Calculated properties

Task: estimate the optB88-vdW//rev-vdW-DF2 result for the reaction Ir(cod)(Cp)* + O* → Ir(cod)* + cyclo[CH(O)CHCHCHCH]* on Ir(211) precovered with 7.7 O per nm² (1.82 nm² cell, cod: 1,5-cyclooctadiene) (remark: the same calculation in rev-vdW-DF2 missed its lab check on clean surfaces' barriers; the path may rise further; the barrier may be too low, as DFT didn't follow the whole path; only an estimate, as no saddle converged).
Answer: E_act vs. separately adsorbed reactants 1.38 eV

Q: What does optB88-vdW//rev-vdW-DF2 give for the reaction Mo(CH2CHCH2)Cp(CO)2* + H* → MoCp(CO)2* + CH3CHCH2* on Mo(321) (remark: the same calculation in rev-vdW-DF2 missed its lab check; an adsorbate's ring lies on the surface, and has nearly left its metal; the saddle is only one stage's, and another may be higher; the barrier may be far too high, as the path may not begin at the reactant's lowest pose; DFT didn't follow the whole path)?
A: The E_act vs. separately adsorbed reactants is 1.22 eV.

Task: estimate the RPBE//rev-vdW-DF2 result for the step Rh(CH2CHCH2)3* + O* → Rh(CH2CHCH2)2* + CH2CHCH2O* on Rh(111) with a preadsorbed O coverage of 10.2 nm⁻² (periodic surface cell of 1.57 square nanometres) (remark: an adsorbed state may be short-lived; only an estimate, as no saddle converged).
Answer: E_act vs. separately adsorbed reactants 1.01 eV

Q: What does optB88-vdW//rev-vdW-DF2 give for the reaction NiCl2* + H* → NiCl* + HCl* on Ni-terminated δ-Ni2Si(100) (axes b < a < c) precovered with 11.5 H per nm² (1.05 nm² cell) (remark: the same calculation in rev-vdW-DF2 missed its lab check on clean surfaces' barriers; the layer rearranges into a higher form than its reference, and a lower one may exist; the path's real top is probably higher; only an estimate, as no saddle converged)?
A: The E_act vs. separately adsorbed reactants is 0.50 eV and the transition-state energy relative to that on the clean surface, both referenced to the gas phase is 0.96 eV.